Computed values

DFT (r2SCAN) predicts that La3RhIn3Si2 [P-62m] has a 5d orbital population per La atom (occupied states) of 2.2, a La 5d-band center vs. E_F (occupied states) of -2.37 eV, a 4f orbital population per La atom (occupied states) of 0.2, a La 4f-band center vs. E_F (occupied states) of -1.82 eV, a 4d orbital population per Rh atom (occupied states) of 8.3 and a Rh 4d-band center vs. E_F (occupied states) of -2.39 eV. r2SCAN+rVV10 predicts that PbMgIn2I6 [R3] has a 6s orbital population per Pb atom (occupied states) of 2.0, a normalized first moment of the occupied Pb 6s projected density of states about the VBM of -7.33 eV, a 6p orbital population per Pb atom (occupied states) of 1.5, a 5s orbital population per In atom (occupied states) of 2.0, a normalized first moment of the occupied In 5s projected density of states about the VBM of -2.49 eV and a 5p orbital population per In atom (occupied states) of 0.9. DFT (r2SCAN) gives Pd7ZnSb2 [I4/mmm] a 4d orbital population per Pd atom (occupied states) of 9.4, a Pd 4d-band center vs. E_F (occupied states) of -2.92 eV, a 3d orbital population per Zn atom (occupied states) of 10, a Zn 3d-band center vs. E_F (occupied states) of -6.89 eV, a 5s orbital population per Sb atom (occupied states) of 1.6 and a Sb 5s-band center vs. E_F (occupied states) of -10.16 eV. DFT (r2SCAN) gives Hf4InC2S [P-6m2] a 5d orbital population per Hf atom (occupied states) of 2.9, a Hf 5d-band center vs. E_F (occupied states) of -3.47 eV, a 5s orbital population per In atom (occupied states) of 1.1, an In 5s-band center vs. E_F (occupied states) of -5.46 eV, a 5p orbital population per In atom (occupied states) of 2.2 and an In 5p-band center vs. E_F (occupied states) of -2.56 eV. DFT (r2SCAN) gives BaPd3In2 [Cmcm] a 5p orbital population per In atom (occupied states) of 2.2 and an In 5p-band center vs. E_F (occupied states) of -2.94 eV. DFT (r2SCAN) gives Sc3ZrC2Sb2 [P3m1] a 3d orbital population per Sc atom (occupied states) of 1.8, a 4d orbital population per Zr atom (occupied states) of 2.9, a 2p orbital population per C atom (occupied states) of 3.5, a C 2p-band center vs. E_F (occupied states) of -2.62 eV, a 5s orbital population per Sb atom (occupied states) of 1.7 and a Sb 5s-band center vs. E_F (occupied states) of -9.85 eV. DFT (r2SCAN) predicts that HfRuIrIn [F-43m] has a 5s orbital population per In atom (occupied states) of 1.0, an In 5s-band center vs. E_F (occupied states) of -7.32 eV, a 5p orbital population per In atom (occupied states) of 2.2 and an In 5p-band center vs. E_F (occupied states) of -4.18 eV. r2SCAN+rVV10 gives Tl2PuTe2O8 [P-1] a 6s orbital population per Tl atom (occupied states) of 1.8, a normalized first moment of the occupied Tl 6s projected density of states about the VBM of -2.89 eV, a 6p orbital population per Tl atom (occupied states) of 0.6, a normalized first moment of the occupied Tl 6p projected density of states about the VBM of -2.80 eV, a 6d orbital population per Pu atom (occupied states) of 1.6 and a normalized first moment of the occupied Pu 6d projected density of states about the VBM of -4.28 eV. DFT (r2SCAN) gives Y2Cu4GaAl3 [P-4m2] a 4p orbital population per Ga atom (occupied states) of 2.6, a Ga 4p-band center vs. E_F (occupied states) of -3.06 eV, a 3p orbital population per Al atom (occupied states) of 2.5 and an Al 3p-band center vs. E_F (occupied states) of -2.67 eV. r2SCAN+rVV10 predicts that Bi5O7F [P-1] has a 2p orbital population per F atom (occupied states) of 5.7 and a normalized first moment of the occupied F 2p projected density of states about the VBM of -3.23 eV. DFT (r2SCAN) gives Pd7Cu4Sn [P-3m1] a 5p orbital population per Sn atom (occupied states) of 2.6 and a Sn 5p-band center vs. E_F (occupied states) of -4.40 eV. DFT (r2SCAN) predicts that HfRh6Ge4 [P-6m2] has a 4p orbital population per Ge atom (occupied states) of 2.7 and a Ge 4p-band center vs. E_F (occupied states) of -4.35 eV. r2SCAN+rVV10 gives BiRhBr6 [C2] a 6s orbital population per Bi atom (occupied states) of 2.0, a normalized first moment of the occupied Bi 6s projected density of states about the VBM of -9.92 eV, a 6p orbital population per Bi atom (occupied states) of 2.0, a 4d orbital population per Rh atom (occupied states) of 7.8, a normalized first moment of the occupied Rh 4d projected density of states about the VBM of -2.26 eV and a 4p orbital population per Br atom (occupied states) of 5.3. DFT (r2SCAN) gives BaAuGe2 [Cmcm] a 4p orbital population per Ge atom (occupied states) of 3.2 and a Ge 4p-band center vs. E_F (occupied states) of -2.90 eV. DFT (r2SCAN) predicts that TaRuRh2 [P4/mmm] has a 5d orbital population per Ta atom (occupied states) of 3.7, a Ta 5d-band center vs. E_F (occupied states) of -3.08 eV, a 4d orbital population per Ru atom (occupied states) of 7.3, a Ru 4d-band center vs. E_F (occupied states) of -2.56 eV, a 4d orbital population per Rh atom (occupied states) of 8.2 and a Rh 4d-band center vs. E_F (occupied states) of -3.03 eV. r2SCAN+rVV10 gives Nb2AsS10 [P2_12_12] a 4d orbital population per Nb atom (occupied states) of 4.0, a normalized first moment of the occupied Nb 4d projected density of states about the VBM of -3.15 eV, a 4s orbital population per As atom (occupied states) of 1.2, a normalized first moment of the occupied As 4s projected density of states about the VBM of -12.88 eV, a 4p orbital population per As atom (occupied states) of 2.7 and a 3p orbital population per S atom (occupied states) of 4.3. r2SCAN+U gives MgMnGaO4 [P4122] a 3d orbital population per Mn atom (occupied states) of 4.9, a normalized first moment of the occupied Mn 3d projected density of states about the VBM of -3.70 eV, a 4s orbital population per Ga atom (occupied states) of 0.5, a normalized first moment of the occupied Ga 4s projected density of states about the VBM of -6.55 eV, a 4p orbital population per Ga atom (occupied states) of 0.7 and a normalized first moment of the occupied Ga 4p projected density of states about the VBM of -4.79 eV. DFT (r2SCAN) predicts that Mn2Ga2Sn [C2/m] has a 3d orbital population per Mn atom (occupied states) of 5.7, a Mn 3d-band center vs. E_F (occupied states) of -2.84 eV, a 4s orbital population per Ga atom (occupied states) of 1.3, a Ga 4s-band center vs. E_F (occupied states) of -6.40 eV, a 4p orbital population per Ga atom (occupied states) of 2.2 and a Ga 4p-band center vs. E_F (occupied states) of -3.47 eV. r2SCAN+rVV10 predicts that Rb2Li2CeSe4 [C2/m] has a 4p orbital population per Rb atom (occupied states) of 6.0, a normalized first moment of the occupied Rb 4p projected density of states about the VBM of -10.28 eV, a 5d orbital population per Ce atom (occupied states) of 2.2, a 4f orbital population per Ce atom (occupied states) of 1.0, a normalized first moment of the occupied Ce 4f projected density of states about the VBM of -0.55 eV and a 4p orbital population per Se atom (occupied states) of 4.9. DFT (r2SCAN) predicts that Mg3InGa3 [C2/m] has a 5s orbital population per In atom (occupied states) of 1.2, an In 5s-band center vs. E_F (occupied states) of -5.99 eV, a 5p orbital population per In atom (occupied states) of 2.5, an In 5p-band center vs. E_F (occupied states) of -3.29 eV, a 4s orbital population per Ga atom (occupied states) of 1.4 and a Ga 4s-band center vs. E_F (occupied states) of -5.93 eV. DFT (r2SCAN) gives YFeAl4 [Pmma] a 4d orbital population per Y atom (occupied states) of 2.2, an Y 4d-band center vs. E_F (occupied states) of -2.28 eV, a 3d orbital population per Fe atom (occupied states) of 7.1, a Fe 3d-band center vs. E_F (occupied states) of -1.78 eV, a 3p orbital population per Al atom (occupied states) of 2.2 and an Al 3p-band center vs. E_F (occupied states) of -3.41 eV. r2SCAN+U gives CsNi(SeO4)2 [R-3] a 5p orbital population per Cs atom (occupied states) of 6.0, a normalized first moment of the occupied Cs 5p projected density of states about the VBM of -5.40 eV, a 3d orbital population per Ni atom (occupied states) of 8.0, a normalized first moment of the occupied Ni 3d projected density of states about the VBM of -3.10 eV, a 4p orbital population per Se atom (occupied states) of 1.4 and a normalized first moment of the occupied Se 4p projected density of states about the VBM of -5.37 eV. DFT (r2SCAN) predicts that Pd8ZnAl2 [C2/m] has a 4d orbital population per Pd atom (occupied states) of 9.4, a Pd 4d-band center vs. E_F (occupied states) of -2.89 eV, a 3d orbital population per Zn atom (occupied states) of 10, a Zn 3d-band center vs. E_F (occupied states) of -7.10 eV, a 3p orbital population per Al atom (occupied states) of 2.0 and an Al 3p-band center vs. E_F (occupied states) of -4.06 eV. DFT (r2SCAN) gives SrPtSi3 [I4mm] a 5d orbital population per Pt atom (occupied states) of 9.0, a Pt 5d-band center vs. E_F (occupied states) of -4.56 eV, a 3p orbital population per Si atom (occupied states) of 2.9 and a Si 3p-band center vs. E_F (occupied states) of -3.86 eV.